Simulation summary

Compound  Space group  Case  Functional  Theoretical bandgap energy [eV]
monoclinic LaNiAs2  P2_1/m  treated as non-magnetic  r²SCAN  0.00
cubic CeNiBi  F-43m  -  HSE06  0.48